AgGaS2 [R3m] / r2SCAN / calculated bandgap energy 1.09 eV; vs experiment: AgGaS2 (I-42d): band gap 2.75 eV (298 K)
ordered Ba0.5Ca0.5F2 [I41/amd], in the unit cell of SrCaF4 / HSE06 / calculated bandgap energy 9.13 eV
CoAsO4 [C2/m], (100) in-plane biaxial strain of +2.4% / HISS / calculated bandgap energy 5.14 eV
W2GaC [Cm] / PBEsol / calculated bandgap energy 0.00 eV
Al2SnSe [I-42d], on the lattice of Al2SnTe / DSH / calculated bandgap energy 0.88 eV
BeZnSe2 (beryllium zinc selenide) [P-4m2], uniaxially strained by -1% along [001] / LDA+SOC / calculated bandgap energy 2.08 eV
LiHfRhGe (lithium hafnium rhodium germanide) [F-43m] / HSE06 / calculated bandgap energy 2.04 eV
Ca4Zn3HgAs4 (calcium zinc mercury arsenide) [P1] / LDA / calculated bandgap energy 0.35 eV
SrSnZnSb2 [Cmc21] / HSE03 / calculated bandgap energy 0.00 eV
LaPt2Ge2 [I4/mmm] / PBEsol / calculated bandgap energy 0.00 eV; vs experiment: LaPt2Ge2 (P21/c): band gap 0 eV (a metal, no gap)
Mn4Zn3GaGe4 (manganese zinc gallium germanide) [Amm2] / HSE06 / calculated bandgap energy 0.00 eV
Sr2Pd intermetallic [Fm-3m] / PBEsol / calculated bandgap energy 0.00 eV
SrAu2MgSn intermetallic [I-4m2], in the unit cell of SrAu2ZnSn / HSE06 / calculated bandgap energy 0.00 eV
MgY2GeN4 [I-42m] / LDA / calculated bandgap energy 1.06 eV
BaCdGaGe2 [I-4m2] / optPBE-vdW / calculated bandgap energy 0.00 eV
ScInAl2O6 [P-3m1], at 12 GPa / DD-RSH-CAM / calculated bandgap energy 6.55 eV
BaLuO6I [P312] / HSE06 / calculated bandgap energy 4.29 eV
Y3CoNi2 intermetallic [P4/mmm] / HSE06 / calculated bandgap energy 0.00 eV
TiNH [F-43m], [001], [110] shear strain component = +1.5% / HLE17 / calculated bandgap energy 0.67 eV
SnHfGe2O7 [C2] / LDA / calculated bandgap energy 2.91 eV
Mo3AsP2 [R32] / PBEsol / calculated bandgap energy 0.00 eV
carborundum [Imm2], +1.6% (100) biaxial strain, out-of-plane dimension fixed / GW (G0W0@r²SCAN) / calculated bandgap energy 1.25 eV; vs experiment: unstrained SiC (phase not stated): band gap 3.2 eV
NbW5Ta2 [I4/mmm], on the lattice of NbW5Mo2 / HSE06 / calculated bandgap energy 0.00 eV
2H-WS2 [P63/mmc], +6.75% shear strain between [0001] and [1-100] / optB88-vdW / calculated bandgap energy 1.02 eV; vs experiment: unstrained WS2 (P63/mmc): band gap 1.3 eV (approximate)